Simulation summary

Cr6Cu2CN in Fm-3m, +1.2% biaxial strain in the (111) plane by CHGNet 0.3.0 (machine-learned potential) => cell volume per atom 11.1 Å³ per atom